Simulation summary

| Compound | System | Theory | Remark | Result |
|---|---|---|---|---|
| bare Ir(111) slab | Cl atom (in Cl3Ti; bonded to Ti, and to Ir of the surface; one of 2 alike) of the adsorbed product of the step TiCl4 → TiCl3* + Cl*, coverage 0.98 per nm² | PBEsol ΔSCF on r2SCAN+rVV10 geometries | its lab check passed, but had no case like this; the product may have lower forms | core-level Cl 2p3/2 binding energy (from the Fermi level, calibrated to one measured line) 198.65 eV |
| clean amorphous Al2O3 | Cl atom (bonded to B) of intact adsorbed BCl3, coverage 0.90 per nm² | PBEsol ΔSCF on r2SCAN+rVV10 geometries | its lab check passed, but had no case like this; one small patch, and a learned potential made the glass; at best metastable, as a reacted form is lower; a bond of the surface opens | core-level Cl 2p3/2 binding energy (from the vacuum level of the adsorbate-free surface, calibrated to one measured line) 205.16 eV |
| hydroxyl-covered hexagonal La2O3(0001) bearing 10.0 OH groups per square nanometer | Cl atom (bonded to La of the surface; accepting 3 H bonds from O) of reacted Cl2 (split into 2 × Cl (on La)), coverage 0.83 per nm² | PBEsol ΔSCF on r2SCAN+rVV10 geometries | its lab check passed, but had no case like this; one of several forms of this termination; the surface is metastable, as it has a lower form; other products may be lower; a little less sure, as it converged slowly | core-level Cl 2p3/2 binding energy (from the vacuum level of the adsorbate-free surface, calibrated to one measured line) 201.18 eV |
| clean AlN(10-10) surface | Cl atom (bonded to Si; one of 4 alike) of intact adsorbed Si2Cl6, coverage 1.08 per nm² | r2SCAN ΔSCF on r2SCAN+rVV10 geometries | its lab check passed, but had no case like this; at best metastable, as a reacted form is lower | core-level Cl 2p3/2 binding energy (from the vacuum level of the adsorbate-free surface, calibrated to one measured line) 205.93 eV |
| Si(100)-(2×1), with one OH and one H on each dimer, and every OH on the same side of the row | Cl atom (bonded to Al; one of 2 alike) of intact adsorbed AlMeCl2, coverage 0.85 per nm² | HSE06 ΔSCF on r2SCAN+rVV10 geometries | its lab check passed, but had no case like this; the surface is metastable, as it has a lower form | core-level Cl 2p3/2 binding energy (from the vacuum level of the adsorbate-free surface, calibrated to one measured line) 203.26 eV |
| orthorhombic Hf0.5Zr0.5O2(100) on amorphous SiO2 | added Cl atom (bonded to 1 Hf at 2.47 Å and 1 Zr at 2.52 Å with an angle of 103°; 0.1 Å into the amorphous SiO2 from the interface) at an O vacancy with added Cl (charge -1; 0.1 Å into the amorphous SiO2 from the interface) in a stack | HSE06 ΔSCF | atoms' shifts narrowly missed their lab check; one small model of the interface; the alloy is an ordered stand-in; includes a wider rearrangement of the stack; atoms move off their sites | core-level Cl 2p3/2 binding energy (from the valence band maximum of orthorhombic Hf0.5Zr0.5O2, calibrated to one measured line) 195.29 eV |
| bare monoclinic-phase HfO2 (-111) substrate | Cl atom (in Cl3Ti; bonded to Ti) of the adsorbed product of the step TiCl3* → TiCl2* + Cl* (earlier: TiCl4 dissociates at its bond to Cl), coverage 0.76 per nm² | PBEsol ΔSCF on r2SCAN+rVV10 geometries | its lab check passed, but had no case like this; the product may have lower forms | core-level Cl 2p3/2 binding energy (from the vacuum level of the adsorbate-free surface, calibrated to one measured line) 203.99 eV |
| bare Cu2O(111) | Cl atom (bonded to Cu of the surface) of reacted SiMe3Cl (split into C3H9Si (on Cu and O) and Cl (on Cu)), coverage 0.81 per nm² | HSE06 ΔSCF on r2SCAN+rVV10 geometries | its lab check passed, but had no case like this; another termination may be more stable; the surface is metastable, as it has a lower form; includes a rearrangement of the slab; other products may be lower | core-level Cl 2p3/2 binding energy (from the vacuum level of the adsorbate-free surface, calibrated to one measured line) 203.05 eV |
| amorphous Al2O3 between Mo(110) electrodes with 6.2 more O per nm² | added Cl atom (bonded to 2 Al at 2.22 to 2.49 Å and 1 Mo at 2.48 Å; 2.2 Å into the amorphous Al2O3 from the electrode's outer plane) at interstitial Cl (2.2 Å into the amorphous Al2O3 from the electrode's outer plane) in a stack | PBEsol ΔSCF on r2SCAN geometries | atoms' shifts narrowly missed their lab check; one small model of the interface; the stack has a lower, rebuilt form; includes a wider rearrangement of the stack; the oxide's binding energies are probably too high | core-level Cl 2p3/2 binding energy (from the Fermi level, calibrated to one measured line) 199.86 eV |
| amorphous SiO2 with 4.1 OH per nm² | Cl atom (in Cl2Mo; bonded to Mo; Cl-Mo 2.27 Å) of the adsorbed product of the step O-H* + (O)2MoCl3* → (O)3MoCl2* + HCl (earlier: MoCl5 binds at O-H and loses Cl as HCl, then the grafted group loses Cl as HCl to another O-H), coverage 0.69 per nm² | PBEsol ΔSCF on r2SCAN+rVV10 geometries | its lab check passed, but had no case like this; one small patch, and a learned potential made the glass; the surface is metastable, as it has a lower form; the product may have lower forms | core-level Cl 2p3/2 binding energy (from the vacuum level of the adsorbate-free surface, calibrated to one measured line) 204.78 eV |
| bare Ta(110) slab | Cl atom (in Cl4Ta; bonded to Ta, and to 2 Ta of the surface; one of 2 alike) of the adsorbed product of the step TaCl5 → TaCl4* + Cl*, coverage 0.81 per nm² | PBEsol ΔSCF on r2SCAN+rVV10 geometries | its lab check passed, but had no case like this; the product may have lower forms | core-level Cl 2p3/2 binding energy (from the Fermi level, calibrated to one measured line) 199.73 eV |
| pristine Si0.5Ge0.5(100) with buckled dimers in a p(2×2) arrangement | Cl atom (bonded to Ta; Cl-Ta 2.25 Å) of intact adsorbed TaCl5, coverage 0.82 per nm² | PBEsol ΔSCF on r2SCAN+rVV10 geometries | its lab check passed, but had no case like this; one random arrangement of the alloy; partly dissociated, with a bond stretched by over 18%; less sure, as electrons probably drifted into a level that the hole pulls down | core-level Cl 2p3/2 binding energy (from the vacuum level of the adsorbate-free surface, calibrated to one measured line) 204.59 eV |
| bare NiSi(010), in the setting Pnma, whose b is the shortest axis | Cl atom (bonded to Ga) of intact adsorbed GaCl3, coverage 0.89 per nm² | r2SCAN ΔSCF on r2SCAN+rVV10 geometries | its lab check passed, but had no case like this; the thin slab distorts; the surface is metastable, as it has a lower form; partly dissociated, with a bond stretched by over 18%; at best metastable, as a reacted form is lower; a charge-transfer final state, so the main line may lie higher | core-level Cl 2p3/2 binding energy (from the Fermi level, calibrated to one measured line) 198.51 eV |
| bare Rh(111) slab | Cl atom (bonded to W, and to 2 Rh of the surface; Cl-W 2.59 Å, Cl-surface Rh 2.49 to 2.52 Å) of intact adsorbed WOCl4, coverage 1.01 per nm² | RPBE ΔSCF on r2SCAN+rVV10 geometries | its lab check passed, but had no case like this; partly dissociated, with a bond stretched by over 18%; at best metastable, as a reacted form is lower | core-level Cl 2p3/2 binding energy (from the Fermi level, calibrated to one measured line) 198.80 eV |
| bare W(110) slab | Cl atom (bonded to Zr, and to 3 W of the surface) of intact adsorbed ZrCl4, coverage 0.88 per nm² | r2SCAN ΔSCF on r2SCAN+rVV10 geometries | its lab check passed, but had no case like this; partly dissociated, with a bond stretched by over 18% | core-level Cl 2p3/2 binding energy (from the Fermi level, calibrated to one measured line) 199.67 eV |
| clean TiN(100) surface | Cl atom (bonded to Al, and to Ti of the surface; one of 2 alike) of intact adsorbed AlMeCl2, coverage 0.86 per nm² | RPBE ΔSCF on r2SCAN+rVV10 geometries | its lab check passed, but had no case like this | core-level Cl 2p3/2 binding energy (from the Fermi level, calibrated to one measured line) 200.05 eV |